DFT results

r2SCAN + spin-orbit coupling gives conduction electrons in rhombohedral Cd4 Hg1 Te5 (R3m) (remark: The undoped crystal's own electrons and holes change the coefficient by 10 μV/K or more up to 10¹⁸ per cm³ at 900 K, and the second set's often at heavier doping and lower temperature too. Those values hang on the gap, and on giving electrons and holes the same relaxation time. r2SCAN usually makes a gap too narrow. HSE06 gives these bands a gap of 0.75 eV) a Seebeck coefficient at 600 K (doping 1e+18 per cm³) of -235 μV/K and a Seebeck coefficient at 600 K (doping 1e+19 per cm³) of -98 μV/K.
HSE06 + spin-orbit coupling predicts that TiGeTe6 (C2/m) has a undoped carriers of each sign (300 K) of 1.6e+15 per cm³, a undoped carriers of each sign (600 K) of 6.6e+17 per cm³ and a undoped carriers of each sign (900 K) of 7.3e+18 per cm³.